HLE17 predicts that NOSb in I212121, no. 24 (-4.5% uniaxial strain along [001]) has a CBM effective mass of 0.70 mₑ.